Simulation summary

Calculations on Mg5SrTe6 (C2/m) with hybrid DFT (HSE06) yield an average distance between Te and its 6 nearest neighbours of 3.037 Å.